freestanding (111)-oriented monoclinic Hf0.5Zr0.5O2 (P21/c) thin film with a thickness of 6 cation layers, Gd-doped on Hf sites, 2 Gd and 1 O vacancy per 49 Å² cell, Hf and Zr alternating by plane, bare, dopants in the second cation layer; r2SCAN+rVV10 (remark: not checked against measurements; the k-mesh can miss a band edge; 4f levels left out); E_vac − E_VBM at the surface closest to the dopants 6.37 eV; ionization energy (IE) on the side opposite the dopants 7.17 eV; electron affinity χ on the dopant side 2.53 eV; electron affinity (EA) at the face farther from the dopants 3.34 eV; computed VBM–CBM gap (counting any surface states) 3.8 eV
a free-standing (-111) film of 6 cation layers cut from monoclinic (P21/c) HfO2, bare, doped with 2 Sc for Hf and 1 O vacancy per 44 Å² cell, dopants in the second cation layer; r2SCAN+rVV10 (remark: not checked against measurements; includes a move of the O vacancy to the surface; the k-mesh can miss a band edge); E_vac − E_VBM at the surface closest to the dopants 6.12 eV; electron affinity χ on the dopant side 2.04 eV; electron affinity (EA) at the face farther from the dopants 2.76 eV; computed VBM–CBM gap (counting any surface states) 4.1 eV